CsCl-type MgRh (Pm-3m) | r²SCAN | phonon-limited resistivity at 300 K along the most conductive direction (r2SCAN) 4.39 μΩ·cm | resistivity anisotropy ρ_max/ρ_min (r2SCAN) 1 | Ziman resistivity ρe-ph at T = 77 K 0.77 μΩ·cm | phonon-limited temperature coefficient of resistivity α (r2SCAN, 300 K) 0.36 % per K | r2SCAN Drude scattering time τ at 300 K 21.5 fs | Drude plasma frequency calculated with r2SCAN 7.21 eV
Zr2SnO5 (P2_1/c), gap: G0W0, wavelength: 589, thickness: 500 | r2SCAN with independent particles and G0W0's gap, at long wavelengths | long-wavelength refractive index (IPA) 2.26 | IPA birefringence Δn(0) in the static limit 0.052
Rh3InPb2 (P6/mmm) | r2SCAN+rVV10 | volumetric mass density 11.47 g/cm3 | decomposition energy (negative if stable) 42 meV atom⁻¹ | crystal binding energy relative to isolated atoms 4.61 eV/atom | electronic DOS g(EF) 0.50 per eV per atom
Ba2BiSb2 (Immm), pair: Bi Sb | PET-MAD, in a cluster expansion on structures that the potential relaxed and DFT didn't (remark: or higher) | T for full site disorder (MLIP-based CE) 4000 K